crystal  space group  system  functional  remark  average outward movement of the atoms coordinating the defect site [angstrom]  displacement d_max of the most displaced host atom [angstrom]
TlPS3  Immm  S_{P}[0], 40-atom simulation cell  HSE06  -  0.102  0.409
intermetallic MgAu2Bi  P4/mmm  V_{Bi}[0], 32-atom simulation cell  r2SCAN  -  -0.133  0.428
SrRh2B2N  I4/mmm  V_{N}[0], 30-atom simulation cell  r2SCAN  -  0.638  0.638
strontium manganese tungsten oxide (Sr2MnWO6)  P21/c  V_{Sr}[0], 40-atom simulation cell  r2SCAN  not the ground state  0.181  0.508